DFT results

Q: What does LDA give for Mo2VSi2 [P4/mbm, #127] ((001) biaxial strain, ε = +2.4%)?
A: The computed bandgap energy is 0.0 eV.

Q: What does LDA give for Ta3Pt5 [Cmmm, #65] (remark: doubtful: it includes the strain energy of another functional's geometry)?
A: The ΔE_f is -0.6 eV/atom.

Q: What does WC give for Mg2CoSn [P6_3/mmc, #194] (remark: doubtful: it includes the strain energy of another functional's geometry)?
A: The ΔE_f is -0.1 eV/atom.

Task: estimate the r2SCAN result for ordered In0.5Ga0.5As [Cmmm, #65].
Answer: mean atomic volume 21 Å³/atom